* omega-phase Ti, uniaxial [0001] strain of -1.5%: DFT-LDA (remark: without LO-TO splitting) top zone-centre optical mode 223 cm-1
* Bi2SiO5 [Cmc21], -2% uniaxial strain along [100]: DFT (PBEsol) (remark: without LO-TO splitting) top zone-centre optical mode 1004 cm-1
* tetragonal CsMnSe<sub>2</sub> [I-4m2]: HSE06 hybrid DFT (remark: without LO-TO splitting) top zone-centre optical mode 235 cm-1
* Hf3Ti2In [Cmmm], at 6 GPa: r2SCAN meta-GGA (remark: without LO-TO splitting) top zone-centre optical mode 240 cm-1
* In4AsP3 [Pm-3m]: GFN1-xTB (tight binding) (remark: without LO-TO splitting) top zone-centre optical mode 277 cm-1
* hexagonal Ta<sub>2</sub>RuAl<sub>3</sub> [P6<sub>3</sub>/mmc]: MACE-MPA-0 (machine-learned potential) (remark: without LO-TO splitting) top zone-centre optical mode 438 cm-1
* CsClF6 [R-3]: r2SCAN meta-GGA (remark: without LO-TO splitting) top zone-centre optical mode 579 cm-1
* tetragonal ZrNbSn<sub>2</sub>Sb<sub>2</sub> [P4mm]: DFT (PBEsol) (remark: without LO-TO splitting) top zone-centre optical mode 223 cm-1